vdW-DF3-opt2 run on Hf3ZrS5Te3 (Pm), Bi-for-Te substitution (BiTe) (next to 2 Hf and 1 Zr), on 1 of 6 sublattice sites finished: calculated energy of the lowest unoccupied state relative to the highest occupied state = 0.000 eV
PET-OMat-S+D3(BJ) (machine-learned potential) run on MgZn3Si2O8 (C2), neutral Mg-on-Zn antisite (site 1 of 2), 28-atom cell, from the pure elements finished: formation energy E_f = -2.79 eV